Computed values

ε-Co3N, +1.5% axial strain along [0001] at fixed cross-section by r²SCAN → density of states within about 0.2 eV of the Fermi energy 0.953 states/eV per atom, spin polarization near the Fermi level -73.26 %, largest local spin magnetic moment μ_spin 1.332 μ_B, ΔE vs. the undeformed cell 2.129 meV per atom, σ_uniaxial (tensile > 0) 4.645 GPa